First-principles data

Formula & Space group & System & Method & Remark & Result \\
\hline
Ca-Si co-doped wurtzite AlN with 4.17% Ca and 4.17% Si on the cation sites & - & stress-free, one quasi-random Al44Ca2Si2N48 cell & r²SCAN+rVV10 & - & volume per cation site 21.11 Å³; c/a 1.601; internal parameter u averaged over the cell 0.3818 \\
amorphous Si$_{3}$N$_{4}$, surface groups: 4.3 NH$_{2}$/nm² + 4.3 NH/nm² & - & reaction N-H* + Ta(NtBu)(NMe2)3 → N-Ta(NHtBu)(NMe2)3* (Ta(NtBu)(NMe2)3 = (tert-butylimido)tris(dimethylamido)tantalum), 1.16 nm² cell, gas at 10 Pa & transition-state theory on HSE06-D3(BJ)//r²SCAN+rVV10 & r2SCAN+rVV10 missed its lab check on sticking probabilities; crowded by its periodic images; its edge-sharing tetrahedra may be unusually reactive; one patch of a glass that a learned potential made; the slab has a lower form; with estimated vibrations & log10 of the surface reaction rate constant relative to the adsorbed state, k in s⁻¹, T = 250 °C 5.0 \\
TiF$_{4}$* → TiF$_{3}$* + F* on Si-terminated C54-TiSi$_{2}$(111) with 17.6 Ti/nm² preadsorbed & - & 1.36 nm² cell & r²SCAN+rVV10//rev-vdW-DF2 & the same calculation in rev-vdW-DF2 missed its lab check on clean surfaces' barriers; the saddle has no imaginary mode on a rigid slab; it binds differently on the clean surface & difference in gas-referenced transition-state energy between the covered and clean surfaces (covered − clean) -4.70 eV \\
molecule of N$_{2}$ occupying an interstice in an amorphous oxide of In and Zn in the atomic ratio 1:5 & - & at a site beside a void where it rests at charge 0 as an N2 molecule, with N bonded to Zn at 2.48 Å, and N bonded to no metal, Fermi level at the conduction band minimum, against N2 gas & HISS & a learned potential made the glass; not checked against measurements; without dispersion; one site in one model & defect formation energy E^f[X^q] for q = 0 2.15 eV \\
amorphous 5:1:3 indium-gallium-zinc oxide & - & O atom (neighbours Zn at 2.08 Å (which has 4 O), In at 2.14 Å (5 O), In at 2.15 Å (5 O), In at 2.28 Å (6 O); 2.69 Å from the defect) at an O vacancy (charge 0; the missing O was bonded to 2 In and 2 Zn; nearest metals In at 1.4 Å, Zn at 1.8 Å, Zn at 2.6 Å, In at 2.6 Å and Zn at 3.1 Å), 1 eV broadening, energy scale calibrated to ZnO's measured peak & LAK with a full core hole on r²SCAN geometries & not checked against measurements; a learned potential made the glass & maximum cross-section σ$_{max}$ of the 1st of 3 O K-edge absorption peaks 0.78 Mb; σ$_{peak}$ (O K-edge, 2nd of 3 peaks) 0.89 Mb; maximum cross-section of the 3rd of 3 peaks in the O K-edge absorption spectrum 0.59 Mb \\
zinc-blende gallium arsenide & F-43m & point defect Ge$_\text{As}$, charge -1 & r2SCAN meta-GGA & such values missed their lab check, which had only other elements; one k-point can split like atoms by about 0.3 eV & initial-state E$_{B}$(defective) − E$_{B}$(pristine) for Ga 2p, averaged over 4 atoms 2.4 Å from the defect center -0.65 eV \\
gaseous ReMe4⁻ & - & singlet, anion of: tetramethylrhenium & PBE0-D3(BJ)//ωB97X-D3(BJ) & - & electronic energy of the triplet state with respect to the singlet state 0.35 eV \\
amorphous Al$_{2}$O$_{3}$ surface bearing 7.2 OH groups per nm² & - & reaction O-[C6H15Si]* + MoO2Cl2 → O-MoOCl2(O[C6H15Si])* at a full inhibitor layer of butyl(dimethylamino)dimethylsilane (bound by SiMe2(nBu)(NMe2) + H* → SiC6H15* + C2H7N; 2.7 per nm²), less one molecule per cell,, 1.11 nm² cell & optB88-vdW//r²SCAN+rVV10 & not checked against measurements; one patch of a glass that a learned potential made; the reference layer relaxed to a lower form; the slab has a lower form & reaction energy to the adsorbed products, relative to the separated reactants -1.22 eV \\